Relaxed structures from a DFT study of these cases:
- N on O's site with added F near the interface of amorphous Al2O3 on amorphous InGaZnO4
- N on O's site near the interface of amorphous Al2O3 on amorphous InGaZnO4

They can include metastable forms and reference structures, such as a clean host or a free molecule. Learned potentials proposed many of the starting structures, and made any amorphous part.

A periodic cell (Al52FGa20In20NO157Zn20, charge +4), relaxed in r2SCAN:
271
Lattice="11 0 0 0 11 0 0 0 25.6374" pbc="T T T"
Ga 8.319 3.742 0.283
O 7.551 9.484 0.251
O 0.271 9.916 0.27
In 2.61 3.915 0.534
Zn 6.935 0.26 0.696
Zn 3.555 0.482 0.677
O 5.691 7.2 0.697
In 9.396 9.089 1.023
Ga 5.714 5.307 1.063
In 3.579 7.495 1.126
O 5.824 3.235 1.172
O 9.018 5.275 1.155
In 10.969 6.128 1.161
O 1.398 7.707 1.184
O 3.862 5.35 1.437
O 9.104 2.617 1.567
Zn 10.991 2.899 1.634
O 3.29 9.864 1.749
O 0.454 0.977 1.781
O 3.156 2.132 1.752
Zn 1.421 9.628 1.861
O 0.966 4.435 2.246
O 5.763 0.269 2.398
Ga 5.571 2.104 2.525
O 9.623 7.544 2.523
O 8.755 10.615 2.453
O 6.41 5.59 2.876
Zn 8.426 5.878 2.924
Ga 10.32 0.345 3.054
O 4.292 7.724 3.151
Zn 8.663 2.939 3.364
Ga 2.766 1.992 3.528
O 0.328 9.74 3.503
In 4.254 9.901 3.592
O 7.003 2.172 3.758
Zn 4.9 4.75 3.838
O 1.012 6.715 3.791
O 4.5 2.739 3.943
Ga 1.385 4.885 4
Ga 10.668 7.975 3.971
In 7.357 10.964 4.08
O 9.322 4.46 4.344
Zn 2.84 7.149 4.279
In 6.054 7.373 4.298
O 9.971 1.503 4.446
O 2.912 0.419 4.525
O 1.606 2.976 4.546
O 3.187 5.218 4.622
O 6.011 9.444 4.577
O 8 6.973 4.932
Zn 1.459 10.006 5.055
O 2.953 8.82 5.233
Zn 10.687 3.253 5.326
Ga 5.803 2.51 5.39
O 6.157 4.336 5.486
O 8.7 10.116 5.537
O 10.69 8.194 5.783
O 6.643 0.98 5.886
In 8.178 5.114 5.95
O 0.8 4.866 5.968
O 5.252 6.925 6.213
In 9.794 0.612 6.446
In 2.705 3.934 6.365
Zn 2.922 0.789 6.557
O 4.311 2.443 6.634
In 8.681 8.298 6.594
Zn 0.323 6.562 6.714
O 0.835 10.792 6.726
O 9.888 2.678 7.042
In 3.827 8.15 7.019
Zn 5.531 5.246 7.214
O 9.404 6.351 7.332
O 4.2 10.362 7.438
In 6.41 10.778 7.482
O 2.116 2.36 7.748
O 1.697 7.695 7.685
O 7.351 4.535 7.832
O 3.675 5.146 7.811
O 7.074 8.844 7.907
Ga 0.814 9.351 7.897
O 8.42 0.542 8.091
Ga 4.154 2.214 8.531
In 7.95 2.618 8.55
O 10.084 9.178 8.594
O 5.988 1.654 8.668
In 0.254 3.036 8.673
Zn 8.762 5.511 8.955
O 4.22 8.164 9.128
Ga 3.927 10.041 9.335
O 1.944 9.697 9.398
O 10.977 1.169 9.517
Ga 3.126 4.923 9.54
O 1.309 4.556 9.623
O 3.596 0.84 9.708
O 9.416 3.81 9.661
O 5.778 5.861 9.739
Zn 2.069 7.666 9.703
In 6.323 8.085 9.726
In 9.371 0.012 9.906
Zn 1.654 0.532 10.038
O 3.951 3.355 10.021
O 8.295 7.126 10.095
Ga 9.872 8.109 10.121
O 5.684 10.073 10.283
Zn 6.242 0.971 10.495
O 0.306 7.099 10.469
O 8.071 1.525 10.581
O 6.526 4.031 10.553
N 6.419 5.23 10.679
O 3.003 6.284 10.821
O 9.719 9.527 11.328
Ga 3.61 2.244 11.498
In 0.565 5.323 11.463
O 1.992 1.463 11.674
In 9.061 2.896 11.789
Ga 4.054 7.376 11.922
O 3.373 9.164 11.914
Zn 7.821 6.461 11.955
O 5.894 7.742 12.005
O 5.122 1.19 12.07
O 10.981 3.541 12.284
Zn 5.017 10.223 12.288
O 8.595 4.853 12.511
O 9.974 1.156 12.906
O 4.117 3.332 12.934
Ga 0.833 1.347 13.057
O 8.34 7.936 13.166
Ga 9.805 9.117 13.164
Ga 2.146 9.244 13.302
O 0.536 8.279 13.392
Ga 5.615 2.344 13.504
O 7.41 2.662 13.533
O 3.494 6.849 13.538
O 0.63 5.588 13.584
Zn 3.816 4.959 13.788
Ga 6.655 8.346 13.753
F 5.95 4.843 13.925
O 6.171 10.129 13.888
O 1.525 10.843 13.928
Al 0.117 3.984 14.137
Al 7.976 4.306 14.064
O 1.127 2.568 14.337
Al 0.628 6.976 14.647
O 9.582 10.009 14.724
In 9.348 1.141 14.918
O 9.479 3.61 14.858
O 3.112 9.145 14.927
O 7.729 5.719 15.088
O 5.26 1.556 15.176
O 5.78 7.585 15.214
Al 3.681 7.469 15.386
Al 6.123 10.996 15.483
O 4.168 5.716 15.65
Al 5.958 5.707 15.697
O 1.988 6.768 15.694
O 10.265 7.274 15.697
Al 2.076 10.452 15.681
O 3.109 3.488 15.828
O 7.723 0.469 16.094
Al 1.479 2.541 16.105
O 0.674 4.299 16.055
Al 2.451 5.101 16.23
Al 9.934 9.018 16.21
O 2.379 1.046 16.28
Al 8.711 6.585 16.267
Al 4.632 2.789 16.39
O 8.244 8.346 16.417
O 0.61 9.672 16.362
O 10.646 1.876 16.517
O 5.934 4.041 16.535
Al 9.886 3.564 16.745
O 5.553 9.8 16.669
Al 6.554 8.266 16.905
O 9.01 5.117 17.24
O 8.169 2.796 17.295
O 6.754 6.4 17.317
O 3.973 7.73 17.308
Al 7.337 4.314 17.601
O 2.828 10.187 17.616
Al 7.891 1.136 17.762
O 4.393 1.987 17.907
Al 4.302 9.36 17.871
O 2.517 5.257 17.96
Al 2.714 1.095 18.141
O 1.615 2.615 18.054
Al 1.09 9.6 18.076
Al 2.801 6.924 18.414
O 10.222 9.103 18.439
O 10.391 3.506 18.546
O 6.503 0.505 18.642
Al 10.937 1.771 18.634
O 1.425 7.977 18.605
O 9.361 0.759 18.675
Al 1.177 4.309 18.745
O 6.686 8.515 18.686
O 0.956 0.215 18.814
O 0.137 5.761 18.92
Al 7.205 6.798 19.136
Al 9.473 5.066 19.224
O 7.467 4.766 19.311
O 8.955 6.876 19.266
Al 10.733 7.453 19.272
Al 5.178 1.538 19.48
Al 9.506 10.271 19.618
O 4.57 9.376 19.663
Al 6.402 9.974 19.826
O 3.418 0.916 19.854
O 3.501 6.754 20.011
O 0.485 1.912 20.436
O 1.899 4.245 20.413
O 5.984 6.415 20.373
O 6.028 2.827 20.465
O 8.034 10.14 20.497
Al 0.997 0.201 20.72
Al 6.181 4.646 20.808
Al 4.87 7.78 20.797
O 5.622 0.38 20.898
O 2.114 9.79 20.863
O 9.771 4.749 20.951
O 0.122 7.51 21.006
O 10.479 10.346 21.049
Al 3.796 10.518 20.956
Al 2.971 5.486 21.119
Al 1.298 2.984 21.517
O 6.221 8.809 21.484
O 4.407 4.589 21.677
Al 6.627 1.69 21.835
Al 0.063 5.811 21.821
Al 1.691 8.192 21.789
O 3.625 8.245 22.053
Al 7.629 9.631 22.148
O 1.823 6.296 22.189
O 8.294 2.356 22.269
O 7.217 4.864 22.323
Al 8.909 4.202 22.412
O 1.001 0.487 22.537
O 2.7 2.458 22.535
O 0.408 3.96 22.654
O 3.896 10.955 22.765
Al 4.153 3.372 22.939
Al 10.628 10.242 22.862
O 7.036 0.121 23.035
O 9.092 9.086 23.005
O 9.807 5.944 23.116
O 5.621 2.398 23.151
Al 2.48 0.845 23.319
O 0.797 8.877 23.295
Al 6.607 5.772 23.721
O 5.051 6.459 23.671
Al 4.151 7.921 23.679
Al 5.379 10.843 23.748
Al 9.296 7.468 23.776
Al 8.701 1.695 23.88
O 10.02 0.532 24.21
O 9.339 3.534 24.245
O 7.602 7.177 24.23
O 5.362 9.144 24.275
Al 0.127 3.927 24.355
O 4.07 3.48 24.715
O 2.847 8.069 24.835
O 2.159 0.507 24.983
Al 5.72 2.637 25.029
Al 1.058 8.403 25.028
O 6.728 4.632 25.127
O 7.5 1.957 25.194
O 10.292 7.658 25.247
Al 6.547 8.222 25.214
O 5.203 0.806 25.26
O 1.034 5.128 25.261
O 0.641 2.576 25.38
Al 0.454 0.742 25.509

A periodic cell (Al52FGa20In20NO157Zn20, charge +4), relaxed in r2SCAN:
271
Lattice="11 0 0 0 11 0 0 0 25.6374" pbc="T T T"
Ga 8.308 3.745 0.29
O 7.546 9.482 0.26
O 0.273 9.922 0.275
In 2.602 3.92 0.533
Zn 6.944 0.263 0.734
Zn 3.562 0.483 0.703
O 5.673 7.18 0.659
In 9.396 9.097 1.026
Ga 5.705 5.297 1.065
O 9 5.287 1.143
In 3.575 7.496 1.133
O 5.832 3.245 1.177
In 10.959 6.139 1.171
O 1.399 7.712 1.18
O 3.853 5.351 1.429
O 9.102 2.628 1.571
Zn 10.984 2.916 1.654
O 0.452 0.993 1.789
O 3.185 2.146 1.769
O 3.279 9.867 1.759
Zn 1.414 9.624 1.875
O 0.957 4.459 2.242
O 5.737 0.286 2.403
O 8.732 10.638 2.435
Ga 5.527 2.122 2.532
O 9.622 7.552 2.52
O 6.403 5.602 2.865
Zn 8.421 5.881 2.927
Ga 10.301 0.357 3.047
O 4.292 7.733 3.146
Zn 8.642 2.944 3.369
Ga 2.751 2.012 3.54
O 0.308 9.757 3.5
In 4.228 9.915 3.611
O 6.977 2.185 3.752
O 1.013 6.747 3.788
Zn 4.906 4.777 3.859
O 4.482 2.762 3.971
Ga 1.371 4.913 3.997
Ga 10.655 7.99 3.978
In 7.333 10.989 4.08
O 9.319 4.473 4.325
Zn 2.848 7.164 4.301
In 6.062 7.401 4.283
O 9.942 1.516 4.431
O 2.893 0.447 4.538
O 1.577 3.006 4.52
O 3.178 5.232 4.615
O 5.994 9.469 4.58
O 7.999 6.987 4.921
Zn 1.446 10.032 5.055
O 2.948 8.85 5.225
Zn 10.689 3.262 5.32
Ga 5.797 2.537 5.403
O 6.167 4.357 5.479
O 8.664 10.122 5.528
O 10.676 8.231 5.785
O 6.648 1.017 5.9
In 8.189 5.121 5.945
O 0.788 4.899 5.95
O 5.214 6.931 6.162
In 9.752 0.629 6.427
In 2.7 3.978 6.364
Zn 2.858 0.84 6.585
In 8.658 8.316 6.611
O 4.32 2.496 6.682
Zn 0.321 6.592 6.703
O 0.79 10.822 6.713
O 9.846 2.702 7.016
In 3.858 8.197 7.018
Zn 5.556 5.295 7.209
O 9.399 6.367 7.298
O 4.174 10.412 7.42
In 6.414 10.796 7.48
O 2.005 2.393 7.616
O 1.698 7.729 7.647
O 7.349 4.552 7.834
O 3.701 5.19 7.794
O 6.967 8.828 7.852
Ga 0.78 9.359 7.857
O 8.441 0.559 8.096
Ga 4.251 2.237 8.547
In 7.959 2.628 8.553
In 0.248 3.052 8.621
O 10.065 9.179 8.567
O 6.023 1.623 8.716
Zn 8.77 5.559 8.939
O 4.141 8.192 9.139
Ga 3.816 10.113 9.296
O 1.881 9.769 9.364
Ga 3.168 4.948 9.51
O 3.477 0.947 9.644
O 9.448 3.858 9.607
O 1.369 4.526 9.588
O 10.898 1.328 9.748
Zn 2.113 7.71 9.653
O 5.817 5.999 9.764
In 6.371 8.258 9.803
In 9.357 10.989 9.95
O 4.013 3.401 10.019
Zn 1.573 0.569 10.097
O 8.393 7.125 10.097
Ga 9.944 8.15 10.136
O 5.404 10.149 10.318
O 0.378 7.088 10.403
O 6.537 4.137 10.538
Zn 6.315 0.882 10.554
O 8.08 1.6 10.593
F 7.807 9.71 10.562
N 6.455 5.335 10.682
O 2.994 6.245 10.867
O 10.223 9.56 11.348
In 0.771 5.373 11.437
Ga 3.627 2.277 11.468
In 9.257 2.938 11.626
O 2.082 1.381 11.777
Zn 7.92 6.444 11.901
Ga 4.023 7.433 11.891
O 3.276 9.18 11.934
O 5.843 7.802 12.011
O 5.106 1.234 12.099
O 0.107 3.606 12.249
Zn 4.907 10.259 12.3
O 8.668 4.819 12.487
O 9.988 1.257 12.945
O 4.171 3.455 12.923
Ga 0.86 1.276 13.102
O 8.33 7.927 13.129
Ga 9.863 9.047 13.071
Ga 2.104 9.193 13.345
O 0.552 8.157 13.438
O 3.482 6.927 13.537
Ga 5.536 2.331 13.562
O 0.976 5.484 13.614
O 7.262 2.781 13.677
Zn 3.59 5.026 13.7
Ga 6.621 8.348 13.713
O 6.103 10.124 13.893
Al 8.114 4.248 14.034
O 1.418 10.757 14.008
Al 0.223 3.939 14.085
O 1.201 2.528 14.345
O 9.585 9.954 14.616
Al 0.683 6.866 14.664
O 9.582 3.663 14.825
In 9.356 1.06 14.927
O 7.454 5.597 14.958
O 3.08 9.126 14.974
O 5.216 1.53 15.234
O 5.763 7.605 15.242
Al 3.691 7.464 15.383
O 4.171 5.655 15.539
O 10.188 7.118 15.549
Al 6.083 10.97 15.488
O 2.008 6.74 15.769
Al 2.016 10.379 15.751
O 3.104 3.442 15.887
Al 5.881 5.74 15.905
Al 9.92 8.899 16.009
O 7.719 0.365 16.082
Al 1.482 2.492 16.127
O 0.698 4.264 16.088
Al 8.591 6.496 16.147
O 2.34 0.98 16.327
Al 2.44 5.049 16.262
O 8.256 8.292 16.345
O 0.524 9.572 16.408
O 10.642 1.845 16.48
Al 4.608 2.749 16.462
Al 9.916 3.544 16.709
O 5.87 4.049 16.662
O 5.522 9.796 16.702
Al 6.581 8.315 16.911
O 8.931 5.052 17.122
O 8.17 2.69 17.216
O 6.788 6.446 17.311
O 4.003 7.66 17.32
Al 7.364 4.167 17.624
O 2.762 10.095 17.634
Al 7.892 1.048 17.753
Al 4.263 9.312 17.879
O 4.35 1.923 17.957
O 2.547 5.207 17.989
O 1.583 2.577 18.081
Al 1.012 9.529 18.142
Al 2.666 1.028 18.187
Al 2.81 6.879 18.436
O 10.338 3.469 18.529
O 1.423 7.902 18.621
O 10.247 9.049 18.631
O 6.497 0.475 18.654
O 9.358 0.713 18.685
Al 10.913 1.744 18.668
O 6.762 8.526 18.686
O 0.94 0.189 18.831
Al 1.177 4.275 18.759
O 0.115 5.704 18.903
Al 7.23 6.798 19.131
O 7.499 4.684 19.301
Al 9.467 5.008 19.274
O 8.96 6.799 19.301
Al 10.729 7.395 19.32
Al 5.151 1.475 19.515
O 4.58 9.319 19.658
Al 9.499 10.255 19.688
Al 6.404 9.948 19.845
O 3.386 0.833 19.894
O 3.507 6.723 20.037
O 5.991 6.367 20.322
O 1.886 4.233 20.432
O 0.475 1.901 20.454
O 6.02 2.779 20.471
O 8.017 10.162 20.545
Al 0.996 0.186 20.748
Al 6.179 4.602 20.801
Al 4.888 7.732 20.809
O 5.607 0.328 20.916
O 2.067 9.738 20.859
O 9.794 4.69 20.988
O 0.125 7.435 21.047
Al 3.771 10.415 20.998
Al 2.977 5.457 21.141
O 10.462 10.376 21.113
Al 1.303 2.962 21.54
O 6.25 8.748 21.476
O 4.417 4.552 21.665
Al 6.626 1.646 21.849
Al 1.676 8.164 21.81
Al 0.09 5.757 21.879
O 3.643 8.298 22.038
O 1.862 6.286 22.229
Al 7.622 9.607 22.179
O 8.284 2.336 22.283
O 7.209 4.852 22.312
Al 8.887 4.177 22.432
O 2.715 2.442 22.535
O 1.022 0.481 22.558
O 0.46 3.966 22.686
O 3.89 10.932 22.791
Al 4.163 3.353 22.944
Al 10.63 10.245 22.904
O 9.092 9.074 23.031
O 7.026 0.1 23.051
O 9.806 5.915 23.145
O 5.622 2.371 23.159
Al 2.494 0.844 23.343
O 0.796 8.868 23.308
O 5.044 6.463 23.58
Al 6.594 5.769 23.708
Al 4.154 7.93 23.67
Al 9.296 7.45 23.789
Al 5.375 10.843 23.774
Al 8.704 1.692 23.898
O 10.027 0.536 24.228
O 9.34 3.521 24.245
O 7.594 7.167 24.225
O 5.372 9.136 24.273
Al 0.122 3.937 24.376
O 4.072 3.477 24.716
O 2.854 8.067 24.83
O 2.166 0.522 25.007
Al 5.724 2.636 25.038
Al 1.063 8.4 25.041
O 6.714 4.622 25.106
O 7.501 1.953 25.205
Al 6.553 8.219 25.218
O 5.204 0.806 25.279
O 1.027 5.146 25.267
O 10.29 7.659 25.256
O 0.647 2.59 25.397
Al 0.462 0.753 25.532

A periodic cell (Al52FGa20In20NO157Zn20, charge -2), relaxed in r2SCAN:
271
Lattice="11 0 0 0 11 0 0 0 25.6374" pbc="T T T"
O 7.597 9.482 0.241
Ga 8.313 3.756 0.334
O 0.302 9.924 0.263
In 2.582 3.953 0.497
Zn 6.931 0.242 0.694
Zn 3.585 0.54 0.71
O 5.74 7.186 0.687
Ga 5.709 5.295 1.1
O 8.974 5.338 1.11
In 3.598 7.514 1.098
O 1.407 7.718 1.136
In 9.433 9.1 1.09
O 5.866 3.222 1.193
In 10.956 6.151 1.171
O 3.853 5.389 1.307
O 3.089 2.213 1.641
O 9.101 2.67 1.622
O 3.367 9.792 1.588
Zn 0.005 2.895 1.673
O 0.408 0.972 1.768
Zn 1.494 9.637 1.866
O 0.94 4.491 2.174
O 5.779 0.295 2.311
O 8.827 10.578 2.523
Ga 5.824 2.107 2.599
O 9.678 7.533 2.55
O 6.41 5.534 2.882
Zn 8.468 5.806 2.99
Ga 10.4 0.295 3.146
O 4.321 7.686 3.1
Ga 2.855 2.033 3.442
Zn 8.875 2.845 3.536
O 0.436 9.719 3.513
In 4.312 9.876 3.485
O 1.113 6.732 3.709
O 7.193 2.036 3.829
O 4.61 2.673 3.902
Zn 5.016 4.684 4.022
Ga 1.357 4.881 3.968
Ga 10.772 7.967 3.99
O 2.914 0.348 4.107
In 7.443 10.922 4.235
O 1.602 3 4.32
O 9.362 4.532 4.264
Zn 2.933 7.112 4.343
In 6.075 7.318 4.295
O 6.096 9.376 4.384
O 10.097 1.45 4.535
O 3.217 5.164 4.568
O 7.954 6.882 5.028
O 3.029 8.851 5.143
Zn 1.65 10.183 5.054
Ga 5.668 2.403 5.56
Zn 0.091 2.946 5.637
O 6.195 4.191 5.551
O 8.807 10.097 5.601
O 10.666 8.117 5.776
O 0.841 4.92 5.871
O 6.493 0.849 5.962
In 8.308 4.962 5.996
O 5.025 6.803 6.075
In 2.758 4.085 6.414
O 4.072 2.365 6.584
In 9.787 0.557 6.686
In 8.686 8.255 6.693
O 0.848 10.746 6.725
Zn 0.299 6.537 6.758
O 9.666 2.689 7.017
In 3.967 8.326 6.974
Zn 2.673 0.945 7.111
O 1.433 2.553 7.144
O 4.087 10.437 7.326
Zn 5.665 5.432 7.375
O 9.425 6.262 7.369
O 1.786 7.66 7.582
O 6.902 8.812 7.733
O 7.415 4.47 7.829
Ga 0.798 9.245 7.849
In 6.337 10.867 7.78
O 3.989 4.554 8.041
O 8.386 0.471 8.26
O 10.096 8.913 8.48
O 6.008 1.938 8.627
In 8.038 2.588 8.56
Ga 4.337 2.733 8.562
In 0.202 3.059 8.784
Zn 8.566 5.547 9.038
O 3.188 1.25 9.085
O 4.175 8.356 9.077
O 5.913 6.21 9.214
Ga 3.764 10.246 9.226
O 1.884 9.762 9.325
O 10.835 1.073 9.382
Zn 2.232 7.593 9.574
O 9.445 3.848 9.655
In 6.344 8.252 9.721
O 5.475 10.538 9.865
O 1.635 3.924 9.983
Zn 1.511 0.513 10.067
Ga 10 7.968 10.126
Ga 4.669 5.333 10.233
O 8.373 7.052 10.23
O 0.471 6.895 10.336
In 9.279 0.082 10.353
O 4.484 3.45 10.377
F 7.77 9.672 10.483
Zn 6 1.363 10.599
O 7.934 1.715 10.616
O 3.169 6.393 10.753
Ga 2.805 3.009 11.146
O 10.202 9.406 11.308
O 2.105 1.39 11.634
In 1.154 5.349 11.62
In 9.158 2.973 11.724
O 3.344 9.346 11.825
O 5.44 5.932 11.907
Zn 7.523 6.345 11.946
Ga 4.202 7.495 11.967
O 5.837 8.48 11.99
O 5.159 1.262 12.307
O 10.979 3.645 12.293
Zn 4.992 10.347 12.343
O 8.195 4.655 12.446
O 10.062 1.024 12.534
O 2.753 4.203 12.528
Ga 0.875 1.221 12.97
O 8.314 7.836 13.149
Ga 9.856 8.95 13.06
Zn 4.393 4.747 13.219
Ga 2.272 9.064 13.322
O 3.248 7.324 13.504
O 0.546 8.24 13.519
Ga 5.885 2.137 13.735
O 7.784 2.197 13.684
O 0.538 5.604 13.681
Ga 6.687 8.46 13.764
O 1.491 10.725 13.862
Al 0.073 3.965 14.097
N 5.851 3.95 14.136
Al 7.781 4.087 14.062
O 6.271 10.214 14.053
O 0.865 2.383 14.359
O 9.518 10.003 14.531
In 9.288 1.13 14.737
Al 0.6 6.948 14.741
O 9.44 3.701 14.864
O 7.551 5.576 15.109
O 3.074 9.209 15.12
O 5.721 7.594 15.171
Al 3.671 7.476 15.316
O 5.331 1.429 15.418
O 4.071 5.691 15.396
Al 5.777 5.284 15.47
Al 1.89 10.425 15.597
O 10.15 7.252 15.689
Al 6.211 10.919 15.662
O 3.056 3.352 15.847
O 1.96 6.776 15.801
O 0.678 4.236 16.041
Al 9.784 9.014 15.992
Al 1.399 2.485 16.093
Al 2.478 5.031 16.083
O 7.85 0.355 16.213
Al 8.56 6.543 16.217
O 2.219 0.95 16.324
O 8.132 8.348 16.337
Al 4.601 2.739 16.427
O 0.426 9.681 16.388
O 10.531 1.862 16.552
Al 9.812 3.566 16.7
O 5.531 9.75 16.788
O 5.707 4.1 16.883
Al 6.438 8.146 16.891
O 8.066 2.863 17.269
O 9.016 5.147 17.258
O 4.016 7.667 17.317
O 6.862 6.389 17.408
Al 7.277 4.424 17.631
Al 7.904 1.192 17.771
O 2.73 10.155 17.77
O 4.282 1.905 17.945
O 2.517 5.191 17.868
Al 4.202 9.322 17.853
O 1.557 2.567 18.076
Al 0.978 9.579 18.091
Al 2.631 1.031 18.158
Al 2.752 6.867 18.308
O 10.356 3.517 18.535
Al 10.888 1.783 18.624
O 1.39 7.94 18.567
O 10.219 9.102 18.645
O 6.496 0.552 18.655
Al 1.176 4.288 18.678
O 6.717 8.509 18.71
O 9.308 0.834 18.787
O 0.859 0.203 18.857
O 0.16 5.742 18.987
Al 9.478 5.045 19.23
Al 7.247 6.834 19.169
Al 10.726 7.446 19.312
O 7.504 4.734 19.376
O 8.979 6.848 19.38
Al 5.12 1.524 19.48
O 4.561 9.363 19.655
Al 9.492 10.325 19.683
Al 6.392 9.986 19.77
O 3.329 0.903 19.929
O 3.477 6.741 19.938
O 1.928 4.219 20.367
O 5.978 6.402 20.357
O 0.461 1.925 20.467
O 5.992 2.809 20.473
O 7.995 10.163 20.518
Al 0.983 0.214 20.736
Al 4.859 7.773 20.733
Al 6.195 4.636 20.78
O 5.581 0.361 20.891
O 2.071 9.764 20.885
O 9.784 4.707 20.973
O 0.118 7.5 21.049
Al 3.763 10.481 20.957
Al 2.976 5.479 21.056
O 10.438 10.414 21.128
Al 1.327 2.991 21.497
O 6.205 8.773 21.495
O 4.407 4.593 21.654
Al 6.606 1.664 21.825
Al 0.071 5.786 21.819
Al 1.681 8.176 21.795
O 3.629 8.226 22.021
Al 7.6 9.612 22.144
O 1.844 6.274 22.158
O 8.277 2.338 22.268
O 7.208 4.86 22.32
Al 8.884 4.187 22.405
O 2.723 2.459 22.528
O 1.022 0.484 22.564
O 0.463 3.971 22.656
O 3.883 10.924 22.777
Al 4.17 3.385 22.926
Al 10.625 10.256 22.899
O 7.003 0.103 23.021
O 9.07 9.083 23.011
O 5.634 2.409 23.142
O 9.818 5.944 23.119
Al 2.495 0.859 23.334
O 0.784 8.87 23.303
Al 4.169 7.906 23.647
Al 6.601 5.757 23.729
O 5.046 6.436 23.653
Al 9.301 7.47 23.78
Al 5.368 10.822 23.75
Al 8.713 1.72 23.89
O 10.014 0.537 24.216
O 9.326 3.541 24.22
O 7.603 7.162 24.213
Al 0.112 3.942 24.344
O 5.382 9.121 24.275
O 4.082 3.489 24.696
O 2.851 8.05 24.778
O 2.171 0.546 24.997
Al 5.73 2.649 25.036
Al 1.067 8.405 25.034
O 6.714 4.602 25.113
O 5.206 0.816 25.224
O 7.516 1.949 25.199
O 1.006 5.162 25.217
Al 6.583 8.218 25.224
O 10.279 7.681 25.251
O 0.6 2.588 25.367
Al 0.464 0.755 25.535
